First-principles data

Calculations on a missing calcium atom (v_Ca) in calcio-olivine (Ca2O4Si) (Wyckoff position 4a (0, 0, 0)) with r2SCAN with HSE06 band edges (remark: further charges may be stable) yield an emission width at 300 K (electron capture at charge -1) of 0.72 eV.

Calculations on an antimony antisite on the indium site (Sb_In) in ordered In0.75Al0.25Sb (I-42m) (crystallographic site 4d, (x, y, z) = (0, 0.5, 0.25)) with r2SCAN+rVV10 with HSE06 band edges (remark: further charges may be stable) yield an emission width at 300 K (electron capture at charge +2) of 0.18 eV.